First-principles data

Crystal & Space group & Case & Functional & Result \\
\hline
B19 TiPd & Pmma & uniaxial strain ε = +4.5% along [010] & LDA & density of states within about 0.2 eV of the Fermi energy 1.443 states/eV per atom; avg. Fermi velocity vF 2.531 10⁵ m/s; ΔE vs. the undeformed cell 19.63 meV/atom; σ (uniaxial, tension positive) 7.219 GPa \\
Nb₂SnMoS₈ & - & two-dimensional structure, uniaxial ε = +3.2% along the shortest lattice translation & PBE & density of states within about 0.2 eV of the Fermi energy 0.435 states/eV per atom; ΔE vs. the undeformed cell 6.164 meV/atom; uniaxial membrane stress (negative in compression) 1.790 N/m \\
copper indium oxide & P4mm & using the CuGaO₂ cell parameters & PBE+D3(BJ) & density of states within about 0.2 eV of the Fermi energy 0.328 states/eV per atom; avg. Fermi velocity vF 5.260 10⁵ m/s \\
rock-salt boron monoarsenide & - & - & LDA & density of states within about 0.2 eV of the Fermi energy 0.397 states/eV per atom; avg. Fermi velocity vF 12.21 10⁵ m/s \\